{"compound": "LiAuH2", "space_group": "R-3m", "method": "PET-OMAD-S (machine-learned potential)", "bulk modulus [GPa]": 44}
{"compound": "Ag7Au3", "space_group": "#12", "method": "DFT (PBEsol)", "bulk modulus [GPa]": 135}
{"compound": "RhPd3La4", "space_group": "#8", "method": "DFT (PBEsol)", "bulk modulus [GPa]": 77}
{"compound": "ZrSi2C3", "space_group": "Cm", "method": "r2SCAN meta-GGA", "bulk modulus [GPa]": 189}
{"compound": "MgZn5STe2Se3", "space_group": "Pm", "method": "SevenNet-l3i5+D3(BJ) (machine-learned potential)", "bulk modulus [GPa]": 58}
{"compound": "ZrNi2Ge3", "space_group": "I4/mmm", "method": "PET-OMat-S (machine-learned potential)", "bulk modulus [GPa]": 130}
{"compound": "Ga3Pd2Y3Ge", "space_group": "#189", "method": "PET-OMat-S (machine-learned potential)", "bulk modulus [GPa]": 79}
{"compound": "Mg3ZnN", "space_group": "Pm-3m", "method": "HSE06 hybrid DFT", "bulk modulus [GPa]": 75}
{"compound": "Sr6SeTe5", "space_group": "#12", "method": "DFT (PBEsol)", "bulk modulus [GPa]": 37}
{"compound": "SnAu3In", "space_group": "#59", "method": "PET-MAD-S 1.6 (machine-learned potential)", "bulk modulus [GPa]": 78}
{"compound": "AlIn3Pd4", "space_group": "#123", "method": "DFT (PBEsol)", "bulk modulus [GPa]": 144}
{"compound": "CoRu3Cu2Al6", "space_group": "I4mm", "method": "PET-OMat-S (machine-learned potential)", "bulk modulus [GPa]": 162}
{"compound": "KGaSe2", "space_group": "C2/c", "method": "PET-OMat-S+D3(BJ) (machine-learned potential)", "bulk modulus [GPa]": 20}
{"compound": "GaRhFeRu", "space_group": "#216", "method": "SevenNet-0 (machine-learned potential)", "bulk modulus [GPa]": 203}
{"compound": "ZnLiNaTe2", "space_group": "#156", "method": "PET-MAD-S 1.6+D3(BJ) (machine-learned potential)", "bulk modulus [GPa]": 30}
{"compound": "Ga3In3AsP5", "space_group": "#6", "method": "r2SCAN meta-GGA", "bulk modulus [GPa]": 68}
{"compound": "Be3ZnTe2S2", "space_group": "Cmm2", "method": "PET-MAD-S 1.6 (machine-learned potential)", "bulk modulus [GPa]": 68}
{"compound": "Cu6Pd2Sn3", "space_group": "C2/m", "method": "PET-OMat-S (machine-learned potential)", "bulk modulus [GPa]": 109}
{"compound": "Li2In4Bi2Se3S", "space_group": "C2", "method": "DFT (PBEsol)", "bulk modulus [GPa]": 33}
{"compound": "Al5P2AsSb2", "space_group": "Imm2", "method": "DFT (PBEsol)", "bulk modulus [GPa]": 68}
{"compound": "BiInAu2Ba", "space_group": "#119", "method": "PET-OMat-S (machine-learned potential)", "bulk modulus [GPa]": 54}
{"compound": "BaCaZnP2", "space_group": "Cmc21", "method": "DFT (PBEsol)", "bulk modulus [GPa]": 53}
{"compound": "InHg2AgSe3S", "space_group": "#8", "method": "PET-MAD-S 1.6 (machine-learned potential)", "bulk modulus [GPa]": 44}
{"compound": "Ru3Mo", "space_group": "#194", "method": "HSE06 hybrid DFT", "bulk modulus [GPa]": 343}